First-principles data

compound & case & method & remark & Rice-Wang change in the work of separation per solute atom (negative if embrittling) (solute at its most stable site on either fracture surface) [eV] \\
\hline
tungsten at the Σ5 (001) twist grain boundary in face-centered cubic iridium & area per solute atom of 0.74 nm² & PBEsol & only its sign in r2SCAN was checked against measurements & -0.12 \\